Computed values

r²SCAN run on AcSb5O12 (R-3m) finished: bulk modulus = 90 GPa
r²SCAN run on Ca2CuSi2 (C2/m) finished: electrons per atom (filled shells, Cu 3d) = 9.8, band centre from the Fermi level (filled shells, Cu 3d) = -3.15 eV, electrons per atom (filled shells, Si 3p) = 3.7, band centre from the Fermi level (filled shells, Si 3p) = -2.26 eV
r2SCAN+U run on PuTiF6 (P-1) finished: volume = 16 Å³/atom
r²SCAN run on Ti5Sb8 (I4122) finished: states at the Fermi level per eV per atom of its element (Ti 3d) = 0.93, states at the Fermi level per eV per atom of its element (Sb 5s) = 0.009, states at the Fermi level per eV per atom of its element (Sb 5p) = 0.10
r²SCAN run on MgSi23 (Pm-3n) finished: plasma frequency = 0.63 eV, rms Fermi velocity = 2.55 ×10⁵ m/s, resistivity times mean free path = 337 ×10⁻¹⁶ Ω m²
r2SCAN shifted to the HSE06 gap run on BaCuTe2O7 (Ama2) finished: refractive index at 589 nm (along a) = 2.11, refractive index at 589 nm (along b) = 1.91, refractive index at 589 nm (along c) = 2.08
r2SCAN shifted to the HSE06 gap run on LiAuF2 (R-3m) finished: refractive index at 589 nm (across c) = 2.67, refractive index at 589 nm (along c) = 1.95
r²SCAN run on V5Rh6Ge (Immm) finished: magnetic moment = 0.0 μB/atom
r²SCAN run on LaIrZn11 (C2/m) finished: field gradient Vzz (La) = -10.8 ×10²¹ V/m², field gradient's asymmetry (La) = 0.75, quadrupole coupling size (La) = 54.0 MHz, highest NQR line (La) = 10.9 MHz
r2SCAN shifted to the HSE06 gap run on beryllium telluride (F-43m) finished: onset of direct absorption at 10 per μm = 4.55 eV, direct absorption at 589 nm = 0.00 per μm, efficiency of an ideal solar cell 0.5 μm thick by direct absorption = 0.0 %
r2SCAN+rVV10 run on AuSbTe2 (R-3m) finished: states at Fermi level with spin-orbit coupling = 0.33 per eV per atom
r2SCAN+rVV10 run on C10H14N2O8P2Zn2 (P21/c) finished: mean Bader charge (N) = -1.36 e, mean Bader charge (H) = 0.16 e, mean Bader charge (Zn) = 1.36 e, mean Bader charge (C) = 0.20 e, mean Bader charge (P) = 3.67 e, mean Bader charge (O) = -1.45 e